Simulation summary

Within ωB97M-V//r2SCAN+rVV10, HfCl4 adsorbed on a full inhibitor layer of trimethoxy(propyl)silane (bound by Si(nPr)(OMe)3 + H* → SiC5H13O2* + CH4O; 2.5 per nm²), less one molecule per cell, on amorphous HfO2 with 6.7 OH per nm² (1.19 nm² cell) (remark: not checked against measurements; includes a rearrangement of the surface; one patch of a glass that a learned potential made) is found to have an energy change on adsorption of the intact molecule (negative if bound) of -1.86 eV.